Computed values

At the r2SCAN on HSE06 geometries level, Be on Ga's site next to a vacancy of O in β-Ga2O3 (space group C2/m) (charge 0, spin 1/2, on the Ga site with 4 O at a mean 1.84 Å and the O site with 3 Ga at a mean 1.91 Å, about Cs symmetry, nucleus: Ga with 6 O at 1.93 to 2.12 Å, 3.08 Å from the atom with the most spin, mean of 2 alike) (remark: this charge is never the stable one) shows an e²qQ/h for ⁶⁹Ga of 11.3 MHz and an atomic spin population (Voronoi partitioning) of 0.004 electrons.
According to HSE06 hybrid DFT, Mn(Ga)–In(Ga) in GaN (charge 0, spin 2, about Cs symmetry, nucleus: Ga with 4 N at 1.94 Å, 3.26 Å from the atom with the most spin, mean of 2 alike) has an e²qQ/h for ⁶⁹Ga of 5.36 MHz, an EFG asymmetry parameter η of 0.51, an atomic spin population (Voronoi partitioning) of 0.007 electrons, a net s-electron spin within the atom's projector augmented-wave sphere of 0.002 electrons, a p-projected spin magnetization within the atom's PAW sphere of 0.003 electrons and a Nd↑ − Nd↓ in the atom's PAW sphere of 0.002 electrons.